Task: estimate the r2SCAN ΔSCF on r2SCAN+rVV10 geometries result for a surface Zn atom (bonded to 4 O, and to N of the adsorbate; 1.1 Å below the adsorbate-free surface's top heavy atom) beside the adsorbed product of the step O-H* + Sn(iPr)(NMe2)3 → O-Sn(iPr)(NMe2)2* + HNMe2 on hydroxylated w-ZnO(0001) with a bridging OH coverage of 5.6 nm⁻² (coverage 0.92 per nm²) (remark: its lab check passed, but had no case like this; the slab has an unscreened polarization field; the slab's own field lowers the top's lines by roughly 0.2 eV against the substrate's; the product may have lower forms).
Answer: ΔBE(Zn 2p3/2) vs. the substrate peak -0.09 eV and initial-state contribution to the Zn 2p3/2 core-level shift relative to the substrate peak -0.17 eV